formula, symmetry, theory, remark, bulk over shear modulus, longitudinal sound speed [km/s], transverse sound speed [km/s], mean sound speed [km/s], Debye temperature [K], minimum lattice thermal conductivity [W/(m K)], measured
tetragonal Cu2Ag5, "I4/mmm, tetragonal", r²SCAN, "metallic, and in good metals electrons carry most of the heat", 3.45, 3.96, 1.81, 2.04, 243, 0.67, -
SrZn2InGe, I4mm, r²SCAN, "metallic, and in good metals electrons carry most of the heat", 1.71, 4.02, 2.30, 2.56, 272, 0.61, -
BaLaCuRuO6, P1, r²SCAN, -, 2.54, 5.63, 2.86, 3.21, 409, 1.2, -
orthorhombic C4H12Si, "Pnma, orthorhombic", r²SCAN+rVV10, -, 1.61, 3.52, 2.05, 2.27, 324, 0.97, -
rhombohedral RbPrSe2, "R-3m, rhombohedral", r²SCAN+rVV10, -, 1.64, 3.76, 2.18, 2.42, 225, 0.44, -
RuP3O9, C2/c, r²SCAN, -, 1.70, 6.14, 3.52, 3.91, 503, 1.4, -
gamma-CuBr, F-43m, r²SCAN, -, 4.27, 3.51, 1.48, 1.68, 177, 0.45, "longitudinal speed of sound 3.33 km/s (single crystal, low temperature, resonant Brillouin scattering), Debye temperature 207 K (300 K)"
Zr2Ni2InSb, I-42d, r²SCAN, -, 1.68, 5.46, 3.15, 3.49, 390, 0.92, -
FeRh3Al2, P4/mmm, r²SCAN, "metallic, and in good metals electrons carry most of the heat", 2.03, 6.40, 3.49, 3.89, 489, 1.3, -
tetragonal CoRu2Ir9, "P4/mmm, tetragonal", r²SCAN, "metallic, and in good metals electrons carry most of the heat", 1.54, 5.74, 3.38, 3.75, 465, 1.2, -
tetragonal BaTe2, "I4/mcm, tetragonal", r²SCAN+rVV10, -, 1.85, 3.19, 1.79, 1.99, 176, 0.33, -
monoclinic La4RhInGe4, "C2/m, monoclinic", r²SCAN, "metallic, and in good metals electrons carry most of the heat", 2.00, 4.06, 2.22, 2.48, 253, 0.56, -
FeCo7, P4/mmm, r²SCAN, "metallic, and in good metals electrons carry most of the heat", 2.52, 5.94, 3.03, 3.40, 455, 1.4, -
tetragonal Ba2MgAu4Zn3, "P-4m2, tetragonal", r²SCAN, "metallic, and in good metals electrons carry most of the heat", 4.85, 2.88, 1.16, 1.31, 137, 0.36, -
orthorhombic CrThSe3, "Pnma, orthorhombic", r²SCAN, -, 2.15, 3.93, 2.11, 2.35, 243, 0.55, -
orthorhombic Rh5Pt, "Cmmm, orthorhombic", r²SCAN, "metallic, and in good metals electrons carry most of the heat", 1.88, 5.85, 3.26, 3.63, 449, 1.2, -
ScNiPdSi3, I4/mmm, r²SCAN, "metallic, and in good metals electrons carry most of the heat", 1.83, 6.88, 3.87, 4.31, 520, 1.3, -
rhombohedral ZnGaF6, "R-3, rhombohedral", r²SCAN, -, 1.09, 4.42, 2.84, 3.12, 409, 1.1, -
monoclinic NiCrSe4, "C2/m, monoclinic", r²SCAN+rVV10, "metallic, and in good metals electrons carry most of the heat", 3.01, 3.39, 1.62, 1.83, 202, 0.51, -
K2PdBi2, Cmcm, r²SCAN+rVV10, -, 1.87, 2.38, 1.33, 1.48, 137, 0.27, -
NiSbO2, C2221, r²SCAN+U, -, 2.06, 4.37, 2.38, 2.65, 328, 0.88, -
hexagonal delafossite AgFeO2, -, r²SCAN+U, -, 3.64, 5.58, 2.50, 2.82, 362, 1.1, -
tetragonal Sr2Ag3AuAl4, "P-4m2, tetragonal", r²SCAN, "metallic, and in good metals electrons carry most of the heat", 2.59, 4.05, 2.05, 2.30, 245, 0.58, -
LaAu3Ga4, P4/mmm, r²SCAN, "metallic, and in good metals electrons carry most of the heat", 4.11, 3.50, 1.50, 1.70, 185, 0.49, -